Calculations on SrAu4Zn (space group #187) with r2SCAN yield a spin polarisation of the current, negative for the minority spin of 0.00 %, a lowest plasma frequency of any direction of 5.00 eV, a highest plasma frequency of any direction of 7.60 eV, a resistivity times mean free path of 13.6 10⁻¹⁶ Ω m², a resistivity times mean free path, along the best axis of 8.7 10⁻¹⁶ Ω m² and a resistivity times mean free path, along the worst axis of 18.7 10⁻¹⁶ Ω m².